Calculated properties

At the PBEsol on r²SCAN geometries level, the recoil ejection of Al from the surface of bare AlN(10-10) (kick 50° from the outward normal at a random open azimuth to the Al atom, which has 3 Al-N bonds to the surface and lies 0.21 Å below the highest atom, 0.93 nm² cell at 0 K) (remark: not checked against measurements) shows a single-point removal energy of neutral Al with no geometry optimization of 11.94 eV. At the G0W0@ωB97X-D3(BJ)//ωB97X-D3(BJ) level, gaseous GeF3Cl (name: chlorotrifluorogermane) shows an E_B of occupied level 1 (numbered from the HOMO, degenerate levels grouped) of 13.6 eV, an E_B of occupied level 2 (numbered from the HOMO, degenerate levels grouped) of 15.2 eV, an E_B of occupied level 3 (numbered from the HOMO, degenerate levels grouped) of 15.9 eV, an E_B of occupied level 4 (numbered from the HOMO, degenerate levels grouped) of 16.4 eV, an E_B of occupied level 5 (numbered from the HOMO, degenerate levels grouped) of 17.4 eV and an E_B of occupied level 6 (numbered from the HOMO, degenerate levels grouped) of 17.9 eV.